First-principles data

B on C's site with added H near the interface of SiO2 on the polar faces of 4H-SiC, 6.4 Å into the 4H-SiC from interface 1, the Si face, (0001), of 4H-SiC against SiO2 | HISS (remark: one site in one model; one charge is only metastable; the same calculation in HSE06 missed its lab check) | transition level above valence band of 4H-SiC (0/-1): 3.98 eV